{"formula": "gaseous Co(CF3)(CO)3", "case": "name: tricarbonyl(trifluoromethyl)cobalt", "xc": "ωB97M-V//ωB97X-D3(BJ)", "remark": "not checked against measurements", "vertical detachment energy of the anion [eV]": 2.79}